Calculated properties

Within r2SCAN+rVV10, a LaPbS(111) slab [No. 59] is found to have a work function of 3.18 eV.
a Sn11Mg4Te16(001) slab [No. 123] was studied in r2SCAN+rVV10, where its work function equals 5.05 eV.
Within r2SCAN+rVV10, a B2 TlLa(211) slab is found to have a work function of 3.04 eV.
a MoTaC2(10-10) slab [No. 194] was studied in r2SCAN, where its work function equals 4.92 eV.